{"formula": "α-cristobalite SiO2(101) with 4.9 single silanols per nm²", "case": "band of the scissor of OH2 bonded to Y (one mode per cell) at the reacting site before the step Y-O-H* + HfCl4 → Y-O-HfCl3* + HCl (earlier: YCp3 binds at O-H and loses Cp as CpH, then H2O replaces the grafted group's Cp with OH, releasing CpH (twice)), 1.6 nm² cell", "xc": "r²SCAN+rVV10", "remark": "not checked against measurements; one OH had gained or lost an atom beforehand, which the equation doesn't show; noisy force constants", "IR intensity per cell from the dynamic dipole normal to the surface [km/mol]": 23}